r²SCAN+SOC gives the Ti_V defect (site 3 of 3) in trigonal HfV3In2C2 (P3m1) (1 in every 12 substituted) a density of electronic states g(E) within roughly 0.4 eV on either side of the Fermi level of 0.584 states/eV per atom.
r²SCAN+SOC predicts that the neutral Va_Cu defect (next to 2 Cu, 4 Pt and 6 Zn) in orthorhombic Pt2Cu3Zn3 (Pmmm) (32-atom supercell) has a density of electronic states g(E) within roughly 0.4 eV on either side of the Fermi level of 0.285 states/eV per atom.
SCAN gives NiAs-type ScTe (P63/mmc) a density of electronic states g(E) within roughly 0.4 eV on either side of the Fermi level of 0.751 states/eV per atom.
HSE06 predicts that a neutral La vacancy in SrLaTi2O6 (I-42m) (40-atom cell) (remark: doubtful: the average over energy may be far from the value at the Fermi level itself, and can even change the other way) has a density of electronic states g(E) within roughly 0.4 eV on either side of the Fermi level of 0.152 states/eV per atom.
vdW-DF3-opt1 gives a neutral Ag vacancy (next to 8 Ag and 4 Au) in Au2Ag7InSn2 (Amm2) (36-atom cell) (remark: doubtful) a density of electronic states g(E) within roughly 0.4 eV on either side of the Fermi level of 0.301 states/eV per atom.
MS-B86bl predicts that the Ga_Ir defect in A15 Nb3Ir (doped with 12.5% gallium) has a density of electronic states g(E) within roughly 0.4 eV on either side of the Fermi level of 0.756 states/eV per atom.
r²SCAN+D3(BJ)-ATM gives the neutral Sn_Pd defect (site 5 of 5) in tetragonal TiPd12Sn3 (P4/mmm) (32-atom supercell) a density of electronic states g(E) within roughly 0.4 eV on either side of the Fermi level of 0.377 states/eV per atom.
GGA-PBEsol predicts that HfZrCGe (P-6m2) has a density of electronic states g(E) within roughly 0.4 eV on either side of the Fermi level of 0.348 states/eV per atom.
HISS predicts that the Co_Fe defect in fcc Fe (doped with 12.5% cobalt) (remark: doubtful: the run may have ended in a false, metastable or unconverged electronic or spin state) has a density of electronic states g(E) within roughly 0.4 eV on either side of the Fermi level of 0.466 states/eV per atom, a spin polarization near EF of -53.02 %, a total magnetic moment per cell of 23.34 μ_B and a max. atomic spin moment ms of 3.223 μ_B.
GGA-PBEsol gives W substituting for Hf in Hf2MoPt (P4/mmm) (1 in 16) a density of electronic states g(E) within roughly 0.4 eV on either side of the Fermi level of 0.635 states/eV per atom.
HSE06 predicts that the W_Ti defect (13-fold site) in tetragonal ordered Zr0.5Ti1.5Ru (P4/mmm) (1 in every 12 substituted) has a density of electronic states g(E) within roughly 0.4 eV on either side of the Fermi level of 0.519 states/eV per atom.
HSE06 gives trigonal TiTaN (P3m1) a density of electronic states g(E) within roughly 0.4 eV on either side of the Fermi level of 0.229 states/eV per atom.
HSE06 predicts that trigonal ZrAgAl (P31m) has a density of electronic states g(E) within roughly 0.4 eV on either side of the Fermi level of 0.331 states/eV per atom.
GGA-PBEsol predicts that the Se_S defect in cubic PuS (Fm-3m) (1 in every 16 substituted) has a density of electronic states g(E) within roughly 0.4 eV on either side of the Fermi level of 2.785 states/eV per atom, a spin polarization near EF of 88.19 %, a total magnetic moment per cell of 88.7 μ_B and a max. atomic spin moment ms of 4.840 μ_B.
GGA-PBEsol gives monoclinic AgGaSe2 (C2/m) a density of electronic states g(E) within roughly 0.4 eV on either side of the Fermi level of 0.355 states/eV per atom.
r²SCAN predicts that cubic Au (Fm-3m) (remark: doubtful) has a density of electronic states g(E) within roughly 0.4 eV on either side of the Fermi level of 0.343 states/eV per atom.
SCAN+rVV10 gives the Pb_As defect in tetragonal SrFe2PAs (I4mm) (1 in every 5 substituted) a density of electronic states g(E) within roughly 0.4 eV on either side of the Fermi level of 0.648 states/eV per atom.
LDA predicts that monoclinic ordered LaAl0.75Ga0.25 (C2/m) has a density of electronic states g(E) within roughly 0.4 eV on either side of the Fermi level of 0.671 states/eV per atom.
TASK predicts that Heusler MnCo2Si has a density of electronic states g(E) within roughly 0.4 eV on either side of the Fermi level of 0.356 states/eV per atom, a spin polarization near EF of 32.85 % and a max. atomic spin moment ms of 3.383 μ_B. In experiments on it, the ordered moment is 3.6 μB (L21, for Mn).
HISS gives cubic BaAuGe (P213) a density of electronic states g(E) within roughly 0.4 eV on either side of the Fermi level of 0.385 states/eV per atom.
GGA-PBEsol gives trigonal Nb3Mo3CN5 (P3m1) a density of electronic states g(E) within roughly 0.4 eV on either side of the Fermi level of 0.440 states/eV per atom.
HSE06 gives rhombohedral AuCuSn2 (R-3) a density of electronic states g(E) within roughly 0.4 eV on either side of the Fermi level of 0.291 states/eV per atom.
r²SCAN gives tetragonal Mn6FeCo (P4/mmm) a density of electronic states g(E) within roughly 0.4 eV on either side of the Fermi level of 1.154 states/eV per atom, a spin polarization near EF of 1.00 % and a max. atomic spin moment ms of 2.930 μ_B.
r²SCAN gives a neutral Ir vacancy (site 3 of 3) in La4Ir3Cu (Pmm2) (32-atom cell) a density of electronic states g(E) within roughly 0.4 eV on either side of the Fermi level of 0.598 states/eV per atom.